Calculated properties

SrAl$_{2}$GeO$_{6}$ (No. 15) / r²SCAN / average electron effective mass 0.45 m0
Li4Al3Ge3O12Br (P-43n) / r²SCAN / average electron effective mass 0.50 m0
AgGaP$_{2}$S$_{6}$ (No. 61) / r²SCAN+rVV10 / average electron effective mass 0.63 m0
FrGa(SO4)2 (P-3) / r²SCAN / average electron effective mass 0.55 m0